{"formula": "K2CuTaSe4", "sg": "Fddd", "xc": "perturbation theory (r²SCAN)", "electronic permittivity, as AMSET was given it": 4.5}
{"formula": "Li2PbSiS4", "sg": "I-42m", "xc": "perturbation theory (r²SCAN)", "electronic permittivity, as AMSET was given it": 6.4}
{"formula": "RhTe6I3", "sg": "R-3c", "xc": "perturbation theory (r²SCAN)", "electronic permittivity, as AMSET was given it": 12.3}
{"formula": "Be2SnSiP4", "sg": "I-4", "xc": "perturbation theory (r²SCAN)", "electronic permittivity, as AMSET was given it": 9.3}